DFT results

With revPBE, we obtain for the (1 0 0) GeSiO4 surface [P-421m, No. 113] (8.7 Å film) (remark: doubtful: it includes the strain energy of another functional's geometry) a specific surface energy of 0.61 J m-2.
Calculations on the (0001) InC surface [P63/mmc, No. 194] (7.5 Å film) with WC yield a specific surface energy of 0.63 J m-2.
Calculations on the (1 0 0) β-Ga2O3 surface (17.9 Å film) with DFT-PBEsol yield a specific surface energy of 0.59 J m-2.
With DFT-PBE, we obtain for the (11-20) NiAs-type CrTe surface (4.0 Å film) (remark: doubtful: it includes the strain energy of another functional's geometry) a specific surface energy of 0.21 J m-2.
With SCAN, we obtain for the (1 1 1) L12 Pd3Sn surface [Pm-3m, No. 221] (9.2 Å film) (remark: doubtful: it includes the strain energy of another functional's geometry) a specific surface energy of 1.31 J m-2.
Calculations on the (1 0 0) TiTa surface [Cmmm, No. 65] (4.9 Å film) with EAM (force field) yield a specific surface energy of 1.92 J m-2.
With DFT-PBE, we obtain for the (0 0 1) scheelite CaWO4 surface (11.5 Å film) a specific surface energy of 0.41 J m-2.
With DFT-PBEsol, we obtain for the (1 1 0) CuIn4 surface [Ccce, No. 68] (5.5 Å film) a specific surface energy of 0.54 J m-2.
Calculations on the (0 1 0) Al6P4SbAs surface [Cm, No. 8] (17.9 Å film) with DFT-PBEsol yield a specific surface energy of 0.98 J m-2.
Calculations on the (1 0 0) K2Zn6O7 surface [P42/mnm, No. 136] (10.8 Å film) with PBEsol+D3 yield a specific surface energy of 1.13 J m-2.
Calculations on the (0 1 0) Pb2SnS2Se surface [Cm, No. 8] (6.4 Å film) with DFT-PBE yield a specific surface energy of 0.37 J m-2.
Calculations on the (1 1 0) TiNiGe2 surface [Pmn21, No. 31] (9.8 Å film) with DFT (LDA) (remark: doubtful: it includes the strain energy of another functional's geometry) yield a specific surface energy of 1.04 J m-2.
Calculations on the (11-20) surface of WMoC [P3m1] (4.6 Å film) with PET-MAD-S 1.6 (machine-learned potential) yield a specific surface energy of 3.37 J m-2.
With DFT-PBE, we obtain for the (1 0 1) L10 NiFe surface [P4/mmm, No. 123] (12.3 Å film) a specific surface energy of 2.17 J m-2.
Calculations on the (010) surface of Ga3As2Sb [Imm2] (12.3 Å film) with DFT-PBEsol yield a specific surface energy of 0.69 J m-2.
Calculations on the (11-20) surface of ZrVC2 [R-3m] (7.8 Å film) with MACE-MPA-0 (machine-learned potential) yield a specific surface energy of 2.54 J m-2.
With PBE+D3(BJ), we obtain for the (0 1 0) Al3GaP4 surface [Cm, No. 8] (3.9 Å film) (remark: doubtful: it includes the strain energy of another functional's geometry) a specific surface energy of 0.94 J m-2.
With SevenNet-0 (machine-learned potential), we obtain for the (1 1 0) TiVGe4 surface [F222, No. 22] (4.3 Å film) a specific surface energy of 0.77 J m-2.
With DFT-PBE, we obtain for the (1 0 0) Ni2Cu5 surface [C2/m, No. 12] (12.3 Å film) (remark: doubtful: it includes the strain energy of another functional's geometry) a specific surface energy of 1.67 J m-2.
With DFT (LDA), we obtain for the (11-20) delafossite AgGaO2 surface [R-3m, No. 166] (9.0 Å film) (remark: doubtful: it includes the strain energy of another functional's geometry) a specific surface energy of 1.25 J m-2.
With DFT-PBE, we obtain for the (10-10) hcp Sr surface [P63/mmc, No. 194] (14.5 Å film) (remark: doubtful: it includes the strain energy of another functional's geometry) a specific surface energy of 0.37 J m-2.
Calculations on the (0 0 1) B1 PbS surface (15.0 Å film) with DFT-PBE yield a specific surface energy of 0.20 J m-2.
With DFT-PBE, we obtain for the (0 0 1) MgCuO2 surface [I41/amd, No. 141] (4.5 Å film) a specific surface energy of 0.62 J m-2.
With revPBE, we obtain for the (1 0 0) Sr2LaTaAs4 surface [C2/m, No. 12] (21.4 Å film) (remark: doubtful: it includes the strain energy of another functional's geometry) a specific surface energy of 0.99 J m-2.